Sc-doped antipolar orthorhombic Pbca Hf₀.₅Zr₀.₅O₂ with 6.25% Sc on the cation sites and 1.56% charge-compensating O vacancies on the O sites, coherent with the (001) plane of the polar phase at +3% biaxial strain, in its own most stable orientation, one SQS supercell (Hf₁₅Zr₁₅Sc₂O₆₃) by DFT-LDA (remark: not checked against measurements) -> total energy difference with respect to the Pca2_1 ferroelectric film -32.5 meV per formula unit
polar o-HfO₂ with 3.12% of the cations replaced by Sr and 1.56% of the O sites left vacant as compensation, coherent with the (111) plane of the polar phase at +3% biaxial strain, in its own most stable orientation, one SQS supercell (Hf₃₁SrO₆₃) by HSE06 on r²SCAN+rVV10 geometries (remark: not checked against measurements) -> total energy difference with respect to the Pca2_1 ferroelectric film 0.0 meV per formula unit
ZrO₂, o-phase, Pbca, antipolar, on a (001) polar-phase template at +3% epitaxial strain, each phase in its own minimum-energy orientation by HSE06 on r²SCAN+rVV10 geometries (remark: not checked against measurements) -> total energy difference with respect to the Pca2_1 ferroelectric film -7.1 meV per formula unit
polar orthorhombic ZrO₂ (space group 29) with a cation-site Ce fraction of 6.25%, coherent with the (001) plane of the polar phase at -2% biaxial strain, in its own most stable orientation, one SQS supercell (Zr₃₀Ce₂O₆₄) by r2SCAN meta-GGA (remark: not checked against measurements) -> total energy difference with respect to the Pca2_1 ferroelectric film -22.3 meV per formula unit
polar o-Hf₀.₅Zr₀.₅O₂ with 6.25% of the cations replaced by Gd and 1.56% of the O sites left vacant as compensation, coherent with the (111) plane of the polar phase at +2% biaxial strain, in its own most stable orientation, one SQS supercell (Hf₁₅Zr₁₅Gd₂O₆₃) by r2SCAN meta-GGA (remark: not checked against measurements) -> total energy difference with respect to the Pca2_1 ferroelectric film 0.0 meV per formula unit
monoclinic (P21/c) Hf0.5Zr0.5O2 with Ti on 6.25% of the cation sites, clamped to the polar phase's (001) plane at -1% biaxial strain, in its own lowest orientation, one quasi-random Hf15Zr15Ti2O64 cell by HSE06 on r²SCAN+rVV10 geometries (remark: not checked against measurements) -> total energy difference with respect to the Pca2_1 ferroelectric film -57.4 meV per formula unit
polar orthorhombic HfO₂ (space group Pca2₁), on a (111) polar-phase template at +1% epitaxial strain, each phase in its own minimum-energy orientation by HSE06 on r²SCAN+rVV10 geometries (remark: not checked against measurements) -> total energy difference with respect to the Pca2_1 ferroelectric film 0.0 meV per formula unit
antipolar orthorhombic (Pbca) Hf0.5Zr0.5O2 with Mg on 3.12% of the cation sites and compensating vacancies on 1.56% of the O sites, clamped to the polar phase's (001) plane at -2% biaxial strain, in its own lowest orientation, one quasi-random Zr16Hf15MgO63 cell by r²SCAN+rVV10 (remark: not checked against measurements) -> total energy difference with respect to the Pca2_1 ferroelectric film -45.1 meV per formula unit